crystal & symmetry & system & theory & remark & result & experiment \\
\hline
3C-SiC & F-43m & Cr on Si's site, in its lowest form at each charge & r²SCAN & not checked against measurements & ε(1+/0) − E_v 0.07 eV; pressure coefficient of the energy separation from the VBM up to the (+1/0) level 10 meV/GPa; pressure coefficient of E_C − ε(+1/0) -13 meV/GPa & SiC (4H, P63mc): defect level below the conduction band = 0.15 eV (for Cr, donor) \\
MgO & Fm-3m & Ce on Mg's site & r²SCAN with HSE06 band edges & less sure for a partly filled d or f shell; an unsure finite-size correction; the host's gap may be too narrow; not checked against measurements & ε(2+/1+) − E_v 3.29 eV; E_c − ε(2+/1+) 3.24 eV & - \\
tetragonal BaTiO3 & P4mm & Cl on O's site, on the 1b site with 2 Ti neighbours at a mean 2.05 Å & DD-RSH-CAM & the perfect host is probably unstable at 0 K; this method missed its lab check & ε(1+/0) − E_v 3.48 eV; E_c − ε(1+/0) 0.88 eV & - \\
ZnGaInO4 & P2/m, #10 & Zn(In), with its cations ordered, in its lowest form at each charge & DD-r²SCAN & its two charges lie on unlike sites or axes; not checked against measurements & ε(0/1−) − E_v 0.95 eV; pressure coefficient of the energy separation from the VBM up to the (0/-1) level 1 meV/GPa; pressure coefficient of E_C − ε(0/-1) 22 meV/GPa & - \\
monoclinic HfO2 & - & Rh(Hf) & HSE & less sure for a partly filled d or f shell; the host's gap may be too narrow & ε(1+/0) − E_v 0.87 eV; E_c − ε(1+/0) 4.81 eV; ε(0/1−) − E_v 1.78 eV; E_c − ε(0/1−) 3.90 eV & - \\
monoclinic ZrO2 & P21/c & Al on Zr's site, net spin 1 μB at charge 0 and 0 μB at charge -1 & HISS & the same atoms are lower as another defect; this method missed its lab check & ε(0/1−) − E_v 1.53 eV; E_c − ε(0/1−) 4.60 eV & - \\
θ-Al2O3 & C2/m, #12 & V(O)-V(O), in its lowest form at each charge & r²SCAN & its two charges lie on unlike sites or axes; not checked against measurements & ε(2+/0) − E_v 2.58 eV; pressure coefficient of the energy separation from the VBM up to the (+2/0) level -17 meV/GPa; pressure coefficient of E_C − ε(+2/0) 62 meV/GPa & - \\
B on Te's site in free-standing monolayer 2H-MoTe2 & - & - & r²SCAN+rVV10 & such values missed their lab check & ε(1+/0) − E_v -0.14 eV; E_c − ε(1+/0) 1.32 eV; vacuum-aligned ε(+1/0) -5.22 eV; ε(0/1−) − E_v 0.51 eV; E_c − ε(0/1−) 0.67 eV; vacuum-aligned ε(0/-1) -4.57 eV & - \\
ferroelectric LiTaO3 & R3c & Y on Ta's site & r²SCAN with HSE06 band edges + a polaron self-interaction correction & less sure for a partly filled d or f shell; the host's gap is unsure; the carriers probably lie mostly on the host's atoms & ε(2+/1−) − E_v 1.15 eV; E_c − ε(2+/1−) 4.29 eV; ε(1−/2−) − E_v 1.35 eV; E_c − ε(1−/2−) 4.08 eV & - \\
substitutional Ga on the W site in freestanding 2H-WSe2 monolayer & - & - & dielectric-dependent range-separated hybrid r²SCAN & such values missed their lab check & ε(1+/0) − E_v 0.31 eV; E_c − ε(1+/0) 2.27 eV; vacuum-aligned ε(+1/0) -5.46 eV; ε(0/1−) − E_v 1.44 eV; E_c − ε(0/1−) 1.14 eV; vacuum-aligned ε(0/-1) -4.33 eV & - \\
V_Pt defect in a suspended 1T-PtS2 monolayer & - & - & rev-vdW-DF2 & an unsure charge correction; such values missed their lab check & ε(1−/2−) − E_v 2.47 eV; E_c − ε(1−/2−) -0.71 eV; vacuum-aligned ε(-1/-2) -4.10 eV & - \\
tungstenite (WS2) & P63/mmc, #194 & I(S) & G0W0 from r²SCAN + r²SCAN+rVV10 relaxation energies & not converged with the cell's size; not checked against measurements & ε(1+/0) − E_v 1.18 eV & - \\